Task: estimate the optB88-vdW//r2SCAN+rVV10 result for the reaction HfCl4 → HfCl3* + Cl* at a full inhibitor layer of dichlorodimethylsilane (bound by SiMe2Cl2 + H* → SiC2H6Cl* + HCl; 3.3 per nm²) on non-crystalline HfO$_{2}$ with 6.7 surface OH groups per square nanometer (surface cell area 1.19 nm²) (remark: not checked against measurements; one patch of a glass that a learned potential made).
Answer: E(adsorbed products) − E(separated reactants) 0.95 eV